DFT results

(201) Dy2Au2In surface (space group #127), terminated by Au over Dy by DFT-r2SCAN -> mean in-plane tensile surface stress 0.8 N/m
(001) CaLa3Au2 surface (space group #26), terminated by La over Ca and, on the other side, terminated by La over 2 Au, La and Ca by DFT-r2SCAN -> mean surface excess energy per unit area 0.86 J/m², tensile surface stress averaged over both faces and all in-plane directions 1.1 N/m